## intermediate of the gas-phase ligand exchange Mo(CH2CHCH2)Cp(CO)2 + TiCl4 → MoCpCl(CO)2 + Ti(CH2CHCH2)Cl3, singlet, with both the old and the new bonds
ωB97M-V//ωB97X-D3(BJ) results
remark: not checked against measurements
H − H(separated reactants) at 298 K: 62.5 kJ/mol

## β-Si₃N₄(0001) bearing 6.0 NH₂ groups and 6.0 NH groups per nm², reaction N-H* + ZrCl4 → N-ZrCl3* + HCl (first ligand exchange), 1.50 nm² cell
HSE06-D3(BJ)//r2SCAN+rVV10 results
remark: r2SCAN+rVV10 missed its lab check on barriers; a higher saddle may lie on the way; other bonds change too; the path ends above the lowest product, and the step's own rise may be far lower
Ea,overall incl. desorption (largest energy increase from any state to a later one): 1.39 eV